Calculated properties

P21/c monoclinic phase of Hf0.5Zr0.5O2 with Gd dopants at 6.25% of cation sites and charge-neutralizing O vacancies at 1.56% of sites, Hf15Zr15Gd2O63 SQS supercell, one configuration, matched to the polar phase's (001) plane at -2% biaxial strain, own lowest-energy orientation by PBEsol (remark: not checked against measurements) -> energy relative to the polar Pca21 film -25.5 meV per formula unit
β-Si3N4(0001) with 6.0 OH/nm² and 6.0 NH/nm², reaction O-[C4H12NSi]* + Hf(NMe2)4 → O-Hf(NMe2)3* + [C4H12NSi]NMe2 (Hf(NMe2)4 = tetrakis(dimethylamido)hafnium) at a full inhibitor layer of bis(dimethylamino)dimethylsilane (bound by SiMe2(NMe2)2 + H* → SiC4H12N* + C2H7N; 2.0 per nm²), in-plane cell area 1.50 nm² by HSE06-D3(BJ)//r²SCAN+rVV10 (remark: not checked against measurements; from a constrained structure, not a true saddle; the slab has a lower form) -> transition-state energy (relative to the separated reactants) 3.03 eV, activation barrier (from the adsorbed state) 3.69 eV